aluminum nitride (AlN) in P6$_{3}$mc, no. 186, (10$\bar{1}$4) cleavage, wurtzite phase | r2SCAN (remark: this method missed its lab check; the clean faces are a reconstruction, which may need heat to form; may depend on the slab's thickness; leaves out plastic flow and lattice trapping) | Griffith K_Ic for the least tough crack-front direction 1.44 MPa m^0.5 | highest mode-I Griffith critical stress intensity K$_{G}$ among all crack-front directions 1.46 MPa m^0.5
Ga1 Ni1 in Pm$\bar{3}$m, no. 221, (111) cleavage | r2SCAN (remark: this method missed its lab check; leaves out plastic flow and lattice trapping) | Griffith K_Ic for the least tough crack-front direction 0.68 MPa m^0.5 | highest mode-I Griffith critical stress intensity K$_{G}$ among all crack-front directions 0.73 MPa m^0.5